{"compound": "FeIr2Rh", "space_group": "#119", "method": "HSE06", "average DOS within approximately ±0.2 eV of the Fermi level [states/eV per atom]": 0.453, "spin polarization ratio near the Fermi energy [%]": 4.40, "isotropic shear modulus μ (Hill approximation) [GPa]": 155.4, "E_Hill [GPa]": 396.5, "C11 [GPa]": 413.9, "C12 [GPa]": 248.5}
{"compound": "MgCd3SeSTe2", "space_group": "#6", "method": "PBEsol", "min. optical phonon freq. at Γ (imag. as negative) [cm-1]": 30.90}
{"compound": "hexagonal Sb2Te", "system": "+0.75% biaxial strain in the (10-10) plane", "method": "LDA+SOC", "average DOS within approximately ±0.2 eV of the Fermi level [states/eV per atom]": 0.077}
{"compound": "BaCuGa3", "space_group": "#107", "method": "optPBE-vdW", "enthalpy of formation [eV atom⁻¹]": -0.40}